Calculated properties

Within DFT (PBEsol), a neutral Mg interstitial in double perovskite Ba2MgWO6 (Fm-3m) (30-atom cell, from the pure elements) (remark: doubtful) is found to have a formation energy of 4.00 eV. Within MACE-MPA-0 (machine-learned potential), the neutral point defect O_i in AlN4Sc3 (#221) (32-atom host supercell, chemical potentials taken from the elemental phases) is found to have a formation energy of 0.24 eV. The neutral point defect Vac_As in AsGaInN (#156) (36-atom host supercell, chemical potentials taken from the elemental phases) was studied in DFT (PBEsol), where its formation energy equals 1.76 eV. The neutral point defect Vac_Sb in AlAsInSb (#156) (36-atom host supercell, chemical potentials taken from the elemental phases) was studied in SCAN (remark: doubtful: it includes the strain energy of another functional's geometry), where its formation energy equals 3.39 eV. A neutral Ga vacancy in zinc-blende GaP (F-43m) (32-atom cell, P-rich) was studied in DFT (PBEsol), where its formation energy equals 3.59 eV. Within vdW-DF, the neutral point defect Ge_i in GeSi7 (#146) (32-atom supercell, Si-rich conditions) (remark: doubtful: it includes the strain energy of another functional's geometry) is found to have a formation energy of 2.15 eV. The neutral point defect Vac_Sb (site 3 of 3) in AsIn4Sb3 (#160) (32-atom host supercell, chemical potentials taken from the elemental phases) was studied in MACE-MPA-0 (machine-learned potential), where its formation energy equals 1.67 eV. Within DFT (PBE), the neutral point defect Vac_C in CGeSi2 (#8) (biaxially strained by +2% in the (10-10) plane (ordered-cell indices), supercell of 32 atoms, chemical potentials of the pure elements) is found to have a formation energy of -2.80 eV. Within DFT-LDA, the neutral point defect Vac_Se (site 3 of 4) in PtSe8Sn3 (#164) (36-atom host supercell, chemical potentials taken from the elemental phases) (remark: doubtful: it includes the strain energy of another functional's geometry) is found to have a formation energy of 2.19 eV. A neutral O vacancy (3-fold site) in α-V2O5 (Pmmn) (28-atom cell, V-rich) was studied in DFT-LDA (remark: doubtful: it includes the strain energy of another functional's geometry), where its formation energy equals -1.23 eV. Within PET-OMAD-S (machine-learned potential), the neutral point defect W_Nb in NbW2 (#139) (27-atom supercell, W-rich conditions) is found to have a formation energy of -0.04 eV. The neutral point defect Mo_Te (next to 3 W) in MoTe4W (#187) (24-atom host supercell, chemical potentials taken from the elemental phases) was studied in rev-vdW-DF2, where its formation energy equals 3.91 eV. Within PET-OMAD-S (machine-learned potential), the neutral point defect Ti_Hf in HfN4TiZr2 (#139) (32-atom host supercell, chemical potentials taken from the elemental phases) is found to have a formation energy of 0.30 eV. Within MACE-MPA-0 (machine-learned potential), a neutral Se-on-Sb antisite (site 1 of 2) in a sheet of GeSb2SeTe3 (28-atom cell, from the pure elements) is found to have a formation energy of 1.05 eV. The neutral point defect Vac_O (3-fold site) in O2Zr (#29) (24-atom supercell, O-rich conditions) was studied in r²SCAN+rVV10 (remark: doubtful: it includes the strain energy of another functional's geometry), where its formation energy equals 6.69 eV. The neutral point defect Nb_i in Ge2NbO8Y (#82) (24-atom host supercell, chemical potentials taken from the elemental phases) was studied in MACE-MPA-0 (machine-learned potential), where its formation energy equals 2.12 eV.